DFT results

Compound  Space group  Method  Result
Au3Sc2W15  P4/mmm  DFT (PBE)  magnetic moment 0.00 μB/atom
Fe2GeSe4  P-42m  r2SCAN meta-GGA  magnetic moment 0.00 μB/atom
Cl6Na2Re  P-31m  r2SCAN+rVV10  density 3.26 g/cm³; cohesive energy 3.49 eV/atom
Co3FePt  Cm  r2SCAN meta-GGA  largest atomic moment 3.08 μB; magnetisation 1.73 T; size of the spin polarisation at Fermi level 67 %; lead of parallel spins over the best other order 117 meV per magnetic atom
Sb2SiTiV4  I4/mcm  r2SCAN meta-GGA  formation energy -0.35 eV/atom
barium yttrium oxide  Cmcm  r2SCAN meta-GGA  theoretical band gap 3.43 eV
K2RhTe2  Immm  r2SCAN meta-GGA  formation energy -0.78 eV/atom
AsHPtU  P3m1  r2SCAN meta-GGA  volume 16.2 Å³/atom